Simulation summary

* monoclinic C4H2N4S4 in C2/c, monoclinic, under an applied pressure of 3 GPa: rVV10 (remark: doubtful) hole mass (harmonic mean over directions) 3.092 m_e
* SiO2 in I41/amd: r²SCAN+SOC (remark: doubtful) hole mass (harmonic mean over directions) 2.453 m_e